First-principles data

LiLuS2 (P-3m1, #164)
functional: TASK
hole effective mass mh* harmonically averaged over directions: 0.564 m_0

Sn3Ge4C (P3m1), -1% uniaxial strain along [0001]
functional: HSE03
computed bandgap: 0.0 eV

Sm2ZnIn (P4/mmm)
functional: r2SCAN
average volume per atom: 28 Å3/atom

HgZn3S4 (Amm2)
functional: HSE06
computed minimum direct band gap: 2.135 eV

SrGdO4 (Cm, #8), with the lattice vectors of SrLaO4
functional: LDA+U
spin polarization near EF: 95.89 %
maximum site-projected spin moment: 6.859 μ_B

SrCa2In2As4 (C2/m, #12)
functional: PBEsol
incompressibility: 37 GPa

La2AgSi (Pmmm, #47)
functional: PBEsol
average volume per atom: 25 Å3/atom

FrRuF6 (R-3m)
functional: MS0
average volume per atom: 19 Å3/atom

calcium tungstate (P2/c, #13)
functional: r2SCAN
remark: doubtful: two programs disagree under PBEsol
average lattice thermal conductivity at 300 K: 3.344 W/m-K
mean κ_lat of the monoisotopic crystal at T = 300 K: 3.352 W/m-K
experiment: CaWO4 (I41/a): thermal conductivity = 4.6 W/(m K) (single crystal)

Hf2RuAl3 (R-3m, #166)
functional: PBEsol+DMFT
largest paramagnetic-state d-shell local moment at long times: 0.077 μ_B
max. instantaneous d moment: 1.468 μ_B
effective mass enhancement: 1.031

YScAu2Ge2 (P3m1, #156)
functional: HSE06
remark: doubtful: it includes the strain energy of another functional's geometry
formation energy per atom: -0.9 eV/atom

Ba2Lu2O5 (P4/mmm)
functional: SCAN+rVV10
average electron effective mass: 0.67 m_0

B2NP (P-4m2, #115), pressurized to 6 GPa
functional: GFN1-xTB (tight binding)
average volume per atom: 9 Å3/atom

InAl2BP4 (R3m, #160), pressurized to 8 GPa
functional: PET-OMat-S (machine-learned potential)
average volume per atom: 18 Å3/atom

HfVGe2 (Imm2, #44)
functional: LDA
computed bandgap: 0.0 eV

Zr4C5 (I4/m, #87)
functional: SCAN
density of states N(E) averaged over approximately EF ± 0.2 eV: 0.423 states/eV per atom